| Compound | Space group | Case | Method | Remark | Result |
|---|---|---|---|---|---|
| CsCl-type RhIn | Pm-3m, cubic | Hf substituting for Rh, 1-in-16 replacement | SG4 | - | electronic density of states near the Fermi level (within about 0.4 eV) 0.535 states/eV per atom |
| cubic ordered Na0.625Li0.375 | Im-3m, cubic | - | HSE06 hybrid DFT | - | electronic density of states near the Fermi level (within about 0.4 eV) 0.390 states/eV per atom; mixing energy relative to Na and Li in the Im-3m structure 47.89 meV per atom |
| tetragonal Ag8Sn | I4/mmm, tetragonal | - | OFR2 | - | electronic density of states near the Fermi level (within about 0.4 eV) 0.275 states/eV per atom |
| trigonal NbMoSi2C4 | P3m1, trigonal | Sb substituting for Si (site 1 of 2), 1-in-8 replacement | DFT-LDA | - | electronic density of states near the Fermi level (within about 0.4 eV) 0.484 states/eV per atom |
| cubic RhNiZn2 | Fm-3m, cubic | neutral vacancy on the Rh sublattice, 32-atom host supercell | vdW-DF-C09 | - | electronic density of states near the Fermi level (within about 0.4 eV) 0.393 states/eV per atom |
| Ta2WVS8 | P-6m2 | - | DFT (PBEsol) | doubtful | electronic density of states near the Fermi level (within about 0.4 eV) 0.449 states/eV per atom |
| hexagonal ordered ScTe0.5S0.5 | P63/mmc, hexagonal | neutral O interstitial, 32-atom host supercell | HSE06 hybrid DFT | - | electronic density of states near the Fermi level (within about 0.4 eV) 0.322 states/eV per atom |
| orthorhombic TiCoSn | Pnma, orthorhombic | Cd substituting for Sn, 1-in-8 replacement | DFT (PBEsol) | doubtful: the average over energy may be far from the value at the Fermi level itself, and can even change the other way | electronic density of states near the Fermi level (within about 0.4 eV) 0.591 states/eV per atom |
| tetragonal WCrCo2 | P4/mmm, tetragonal | Hf substituting for W, 1-in-8 replacement | HSE06 hybrid DFT | - | electronic density of states near the Fermi level (within about 0.4 eV) 0.454 states/eV per atom |
| monoclinic Pd6Ag7Hg | C2, monoclinic | - | r2SCAN meta-GGA | - | electronic density of states near the Fermi level (within about 0.4 eV) 0.351 states/eV per atom |
| rhombohedral La6Al7 | R-3m, rhombohedral | - | rMS-RPBEl | - | electronic density of states near the Fermi level (within about 0.4 eV) 0.676 states/eV per atom |
| cubic Mn4Fe3RuNi4Ga4 | P-43m, cubic | - | DFT (PBEsol) | - | electronic density of states near the Fermi level (within about 0.4 eV) 0.722 states/eV per atom; spin polarisation near the Fermi level 49.64 %; maximum spin magnetic moment on a single atom 2.803 μB; E_MCA (positive: easy axis, negative: easy plane) 0.000 meV per atom; MCA energy density (+ easy axis, − easy plane) 0.000 MJ/m³; orbital magnetic moment of the most magnetic element 0.019 μB |
| cubic MgScCuZn | F-43m, cubic | neutral Mg-on-Cu antisite, 32-atom host supercell | DFT (PBEsol) | - | electronic density of states near the Fermi level (within about 0.4 eV) 0.478 states/eV per atom |
| orthorhombic ZrCu4Al8 | Immm, orthorhombic | neutral C interstitial, 26-atom host supercell | DFT (PBEsol) | - | electronic density of states near the Fermi level (within about 0.4 eV) 0.314 states/eV per atom |
| orthorhombic ordered Cd0.5Zn0.5SnSb2 | Ama2, orthorhombic | - | HSE06 hybrid DFT | - | electronic density of states near the Fermi level (within about 0.4 eV) 0.085 states/eV per atom |
| cubic CoPt7 | Fm-3m, cubic | - | OFR2 | - | electronic density of states near the Fermi level (within about 0.4 eV) 1.162 states/eV per atom; spin polarisation near the Fermi level -15.72 %; maximum spin magnetic moment on a single atom 2.214 μB; mixing energy relative to Co and Pt in the Fm-3m structure -45.88 meV per atom |
| VNi4Al | C2/m | - | BEEF-vdW | - | electronic density of states near the Fermi level (within about 0.4 eV) 0.895 states/eV per atom |
| triclinic ordered PtS0.25SeTe0.75 | P1, triclinic | Fe substituting for Pt (next to 1 S, 1 Se and 4 Te), 1-in-8 replacement | rVV10 | - | electronic density of states near the Fermi level (within about 0.4 eV) 0.392 states/eV per atom; spin polarisation near the Fermi level -18.26 %; net spin magnetisation per cell 1.067 μB; maximum spin magnetic moment on a single atom 1.059 μB |
| tetragonal TiPd2 | I4/mmm, tetragonal | - | DFT (PBEsol) | - | electronic density of states near the Fermi level (within about 0.4 eV) 0.649 states/eV per atom |
| Mn5Si3-type Zr5Si3 | - | Bi substituting for Zr (8-fold site), 5% Bi doping | AM05 | - | electronic density of states near the Fermi level (within about 0.4 eV) 0.591 states/eV per atom |
| Pd4Cu3As | I4/mmm | - | r2SCAN+D3(BJ)-ATM | - | electronic density of states near the Fermi level (within about 0.4 eV) 0.395 states/eV per atom |
| monoclinic HfZr6N7 | C2/m, monoclinic | - | r2SCAN+D3(BJ)-ATM+SOC | - | electronic density of states near the Fermi level (within about 0.4 eV) 0.304 states/eV per atom |
| Ni5As2 | Ibam | - | r2SCAN+rVV10 | - | electronic density of states near the Fermi level (within about 0.4 eV) 0.625 states/eV per atom |
| orthorhombic CaTi2O4 | Cmcm, orthorhombic | Sb substituting for Ti, 1-in-12 replacement | r2SCAN+SOC | - | electronic density of states near the Fermi level (within about 0.4 eV) 0.383 states/eV per atom |
| orthorhombic RhSi2 | Cmce, orthorhombic | neutral vacancy on the Si sublattice (4-fold site), 48-atom host supercell | r2SCAN meta-GGA | - | electronic density of states near the Fermi level (within about 0.4 eV) 0.323 states/eV per atom |
| HfU3N4 | Pm-3m | - | DFT (PBEsol) | - | electronic density of states near the Fermi level (within about 0.4 eV) 1.332 states/eV per atom; spin polarisation near the Fermi level 35.23 %; Hill shear modulus 110.5 GPa; Young's modulus (Voigt–Reuss–Hill average) 289.6 GPa; highest Γ-point phonon frequency of the simulation cell 453.8 cm-1; maximum spin magnetic moment on a single atom 0.701 μB |
| tetragonal TiCo4Al5 | P4/mmm, tetragonal | neutral Co-on-Ti antisite, 40-atom host supercell | DFT (PBEsol) | - | electronic density of states near the Fermi level (within about 0.4 eV) 0.570 states/eV per atom; spin polarisation near the Fermi level -2.81 %; net spin magnetisation per cell 1.899 μB; maximum spin magnetic moment on a single atom 1.230 μB |
| half-Heusler ErNiSb | F-43m, cubic | Si substituting for Sb, 1-in-8 replacement | HSE06 hybrid DFT | - | electronic density of states near the Fermi level (within about 0.4 eV) 0.180 states/eV per atom; spin polarisation near the Fermi level -7.85 %; net spin magnetisation per cell 24.12 μB; maximum spin magnetic moment on a single atom 2.987 μB |
| hexagonal TiCo6P4 | P-6m2, hexagonal | C substituting for P (6-fold site), 1-in-12 replacement | HISS | - | electronic density of states near the Fermi level (within about 0.4 eV) 0.269 states/eV per atom |
| MnN | Fm-3m | Br substituting for N, 1 in 16 | DFT (PBEsol) | not the ground state | electronic density of states near the Fermi level (within about 0.4 eV) 0.707 states/eV per atom; spin polarisation near the Fermi level -0.89 %; net spin magnetisation per cell 42.66 μB; maximum spin magnetic moment on a single atom 2.694 μB |
| trigonal MgZrPd | P31m, trigonal | Ta substituting for Zr, 1-in-9 replacement | r2SCAN+SOC | - | electronic density of states near the Fermi level (within about 0.4 eV) 0.805 states/eV per atom |
| trigonal CaAuAs | P31m, trigonal | neutral vacancy on the Au sublattice, 27-atom host supercell | DFT (PBEsol) | - | electronic density of states near the Fermi level (within about 0.4 eV) 0.220 states/eV per atom |